DFT results

gaseous Nb(O)H2⁺, triplet, rearranged, cation of: dihydridooxoniobium
functional: B2GP-PLYP-D3(BJ)//ωB97X-D3(BJ)
remark: a ground state's spin is unsure
electronic energy of the singlet relative to the triplet: 0.14 eV

diamond cubic Si [Fd-3m], Cl on Si's site, net spin 1 μB at charge +2 and 0 μB at charge +1
functional: HSE06
remark: the spin is unsure; may be a broken-symmetry spin state
mass-weighted displacement ΔQ between the charge states (+2/+1): 1.53 amu^½ Å
largest displacement of an atom between the charge states (+2/+1): 0.20 Å

(001) SnF4 surface, reaction Sn* + 4 F* → Sn vacancy + SnF4(g) at a top Sn atom (originally bonded to 6 F), 1.65 nm² surface cell
functional: HSE06-D3(BJ)//r²SCAN+rVV10
remark: not checked against measurements
desorption energy of the etch product: 4.04 eV

reaction Al(Me-amd)* → Al* + Me-amd* on Ru(10-11), Me-amd: N,N'-dimethylacetamidinate
functional: RPBE//rev-vdW-DF2
remark: this method puts whole depositions too far uphill
reaction energy (each species adsorbed separately): -0.15 eV

Al-terminated θ-CuAl2(001) surface with one Al atom at 2.3 Å depth replaced by N, N moves off-site on relaxation
functional: rev-vdW-DF2
remark: this method missed its lab check on pure metals; metastable, as a structure with a displaced host atom lies lower
substitution energy (N taken from gaseous NH3 minus 3/2 H2, Al returned to solid Al): 0.85 eV

SiO2 on Si0.75Ge0.25(001) strained to Si, interstitial H (charge +1; 4.5 Å into the amorphous SiO2 from the interface; nearest its centre are H at 0.0 Å, O at 1.0 Å and Si at 2.3 Å) in a stack
functional: PBEsol on HSE06 geometries
remark: atoms' shifts narrowly missed their lab check; one small model of the interface; the alloy is an ordered stand-in
initial-state O 1s binding-energy shift caused by the defect (one atom 3.1 Å from the defect's centre, the lower in value of 2 sorts there): 0.55 eV
initial-state O 1s binding-energy shift caused by the defect (one atom 3.1 Å from the defect's centre, the higher in value of 2 sorts there): 1.19 eV
initial-state O 1s binding-energy shift caused by the defect (one atom 3.3 Å from the defect's centre, the lower in value of 2 sorts there): 0.64 eV
initial-state O 1s binding-energy shift caused by the defect (mean over 2 atoms 3.3 Å from the defect's centre, the higher in value of 2 sorts there): 1.26 eV
initial-state Si 2p binding-energy shift caused by the defect (one atom 3.3 Å from the defect's centre): 0.61 eV
initial-state Si 2p binding-energy shift caused by the defect (one atom 3.4 Å from the defect's centre): 0.82 eV

MgO [Fm-3m], P on Mg's site, charge +3, no free-carrier scattering
functional: PBEsol (partly with r²SCAN force constants) + T-matrix and Boltzmann transport
remark: the same calculation in r2SCAN missed its lab check on dopants that give free carriers; the defect's scattering is probably a little low
lattice thermal conductivity at 300 K (1e17 defects/cm³): 54.2 W/(m K)
lattice thermal conductivity at 300 K (1e18 defects/cm³): 54.0 W/(m K)
lattice thermal conductivity at 300 K (1e19 defects/cm³): 52.3 W/(m K)
lattice thermal conductivity at 300 K (1e20 defects/cm³): 42.0 W/(m K)
lattice thermal conductivity at 300 K (1e21 defects/cm³): 23.7 W/(m K)

an adlayer of SiH3 on Sc/Si-terminated ScSi(010) (axes c < a < b), 1.16 nm² cell
functional: RPBE//rev-vdW-DF2
remark: not checked against measurements
mean formation energy per adsorbate (6.0 per nm², against SiH4(g) and H2(g)): -0.18 eV
mean formation energy per adsorbate (6.9 per nm², against SiH4(g) and H2(g)): 0.02 eV
mean formation energy per adsorbate (7.7 per nm², against SiH4(g) and H2(g)): 0.10 eV

AuAl2 [Fm-3m, cubic], Au_Al-V_Al pair
functional: r²SCAN
remark: not checked against measurements
migration volume: 4.6 Å³
Vineyard attempt frequency: 3.6 THz
magnitude of the saddle's imaginary frequency: 1.7 THz

Ge-I, B-vacancy complex (BGe–VGe), at the measured lattice, charge 0, spin 1/2, about Cs symmetry, nucleus: Ge with 4 Ge at 2.45 to 2.46 Å, 4.09 Å from the atom with the most spin
functional: DD-PBE0 on HSE06 geometries
remark: sensitive to the k-mesh
net spin on the atom (in its Voronoi cell): 0.035 electrons

bare InAs(110), reaction P (adatom) + As (top layer) → P (top layer) + As (adatom) (an adatom's exchange into the top layer), 1.57 nm² surface cell
functional: rev-vdW-DF2//r²SCAN+rVV10
remark: not checked against measurements
reaction energy: -0.11 eV

interstitial Pd in amorphous Ta50Si20N30, relaxed from the largest voids, site-averaged
functional: r²SCAN
remark: a learned potential made the glass
Bader charge of Pd (at the easiest hop's saddle): -1.19 e
Bader volume of Pd (at the easiest hop's saddle): 19.8 Å³
magnetic moment of Pd (at the easiest hop's saddle): 0.0 μB
distance from Pd to its nearest atom (at the easiest hop's saddle): 2.24 Å

Y-doped polar orthorhombic Hf0.5Zr0.5O2 (Pca2₁) with Y on 18.8% of cation sites and charge-compensating vacancies on 4.69% of O sites, unstressed, one Hf13Zr13Y6O61 special quasi-random structure, single-domain, long axis labelled 1, positive 3 along the polarization relative to the fluorite parent phase
functional: r²SCAN+rVV10
remark: not checked against measurements; the polar phase is strongly distorted; a more distorted form of the stress-free polar phase is lower
piezoelectric constant d31: 1.6 pm/V
piezoelectric constant d32: -2.1 pm/V
piezoelectric constant d15: 1.7 pm/V
piezoelectric constant d24: 9.9 pm/V

aqueous cleavage of the Si-O bond of Si(OH)-O at a corner of the cube Si8O12, whose other corners bear H (a cluster model of SiO2) by HF with H3O⁺, 3 extra explicit H2O, [preassociated etchant] = 1 M, associative mechanism
functional: ωB97M-V/SMD//B3LYP-D4
remark: this method missed its lab check
Gibbs energy of the reactant complex relative to the separated reactants (25 °C): 29.8 kJ/mol
Gibbs energy of the first transition state relative to the separated reactants (Si-F forms and H transfer, 25 °C): 85.3 kJ/mol
Gibbs energy of the first intermediate relative to the separated reactants (adduct, 25 °C): 18.6 kJ/mol
Gibbs energy of the second intermediate relative to the separated reactants (adduct, 25 °C): 40.8 kJ/mol
Gibbs energy of the third transition state relative to the separated reactants (Si-O breaks and H transfer, 25 °C): 62.5 kJ/mol
Gibbs energy of the product complex relative to the separated reactants (25 °C): 11.8 kJ/mol

boron-doped wurtzite Ga0.75Sc0.25N (12.5% of cation sites), unstressed, one Ga30Sc12B6N48 SQS, uniform polarity inversion across the flat-layer hexagonal state
functional: r²SCAN
remark: not checked against measurements
switching barrier: 257.2 meV per formula unit
energy of the reversed state relative to the start, with the dopants left in place: 5.9 meV per formula unit

the gas-phase oxidative addition Ir(acac)(cod) + H2 → IrH2(acac)(cod), acac: acetylacetonate, cod: 1,5-cyclooctadiene
functional: ωB97M-V//ωB97X-D3(BJ)
Eckart tunneling factor at the highest transition state (100 °C): 1.2
Eckart tunneling factor at the highest transition state (200 °C): 1.1
Eckart tunneling factor at the highest transition state (300 °C): 1.1
Eckart tunneling factor at the highest transition state (400 °C): 1.1

Nb2B3 [Cmcm, orthorhombic]
functional: PBEsol
lattice constant a: 3.2821 Å
lattice constant b: 19.4154 Å
lattice constant c: 3.1163 Å

the aqueous oxidation of the Ge-Ge bond of GeH2(GeH3)-GeH3 (a cluster model of germanium) by H2O2 with HCl, 3 further explicit waters, etchant at 1 mol/L, its parts already together, one-step oxidation
functional: ωB97M-V/SMD//B3LYP-D4
remark: this method missed its lab check; probably too high, as this functional overestimates saddles with a long O-O bond; ωB97M-V's barriers for Ge and SiGe are far above those from measured etch rates
Gibbs energy barrier at 25 °C (largest rise from the reactants or any minimum reached first): 155.0 kJ/mol
log10 of the Eyring rate per bond in s⁻¹ (25 °C, 1 mol/L of preassociated etchant): -14.4

gas-phase dissociative ionization e⁻ + InBr3(py) → InBr3⁺ + pyridine + 2 e⁻, py: pyridine
functional: B2GP-PLYP-D3(BJ)//ωB97X-D3(BJ)
remark: not checked against measurements
thermochemical threshold energy at 0 K: 11.56 eV

bulk solid ZrF4 [C2/c], etch reaction ZrF4(s) + 2 NH3(g) → ZrF2(NH2)2(g) + 2 HF(g)
functional: r²SCAN+rVV10
overall reaction energy per atom removed: 5.15 eV

amorphous ternary oxide containing gallium and zinc in a mole ratio of 1 to 5, O atom (bonded to 4 Zn at 1.95 to 2.09 Å), non-defective cell, melt-quench realization 2
functional: LAK on r²SCAN geometries
remark: such values missed their lab check; a learned potential made the glass; the sign means little, as η is near 1
quadrupole coupling C_Q of ¹⁷O: -1.89 MHz

polar orthorhombic (Pca21) HfO2 with Ni on 9.38% of the cation sites and compensating vacancies on 4.69% of the O sites, stress-free, one quasi-random Hf29Ni3O61 cell, single domain, axis 1 the long one and 3 along the polarization as counted from fluorite
functional: PBEsol
remark: not checked against measurements; the gap is narrow, which makes responses unsure
piezoelectric constant d33: -1.9 pm/V
piezoelectric constant d31: -0.3 pm/V
piezoelectric constant d32: -1.3 pm/V
piezoelectric constant d15: 0.6 pm/V
piezoelectric constant d24: 16.0 pm/V
piezoelectric constant d33,f of a clamped film (along c): -2.53 pm/V

gas-phase dissociation MgMe(OH) → MgMe + OH
functional: r²SCAN-D4//ωB97X-D3(BJ)
remark: not checked against measurements
bond dissociation energy at 0 K: 4.54 eV

MoAl5 [P6322], r2SCAN structure
functional: PBEsol + Boltzmann transport with a constant mean free path
remark: not checked against measurements
transverse orbital magnetoresistance Δρ/ρ (averaged over three axes, with field times mean free path at 100 T nm): 0.68 %
transverse orbital magnetoresistance Δρ/ρ (averaged over three axes, with field times mean free path at 1000 T nm): 21 %
longitudinal orbital magnetoresistance Δρ/ρ (averaged over three axes, with field times mean free path at 100 T nm): 0.17 %
longitudinal orbital magnetoresistance Δρ/ρ (averaged over three axes, with field times mean free path at 1000 T nm): 6.4 %